DFT results

Calculations on orthorhombic Fe$_4$O$_5$ (space group Cmcm, No. 63) with r2SCAN+U yield an enthalpy of formation of -1.54 eV per atom.
With r2SCAN meta-GGA, we obtain for triclinic Ti$_{10}$O$_{19}$ (space group P$\bar{1}$, No. 2) an enthalpy of formation of -3.30 eV per atom. Measurements on Ti10O19 (phase not stated) find a formation enthalpy of -8967.7 kJ/mol (298 K).